Simulation summary

Q: What does r2SCAN give for niobium monohydride (Cccm)?
A: The dNN(Nb–H) is 1.93 Å.